{"formula": "Sc5Ag4Tl", "sg": "P4/mmm", "xc": "r²SCAN", "density of states within about 0.4 eV of the Fermi level [states/eV per atom]": 0.849}
{"formula": "NbVO5", "sg": "P4/nmm", "case": "(100)-oriented surface, 13.5 Å thick", "xc": "HSE", "ionization energy [eV]": 8.6}
{"formula": "thenardite-type cadmium orthosilicate", "case": "(001)-oriented surface, 11.8 Å thick", "xc": "HSE", "computed band gap [eV]": 2.9}
{"formula": "Pt4NiAu", "sg": "P4/mmm", "xc": "r²SCAN+rVV10", "remark": "doubtful: it includes the strain energy of another functional's geometry", "formation energy [eV/atom]": 0.0}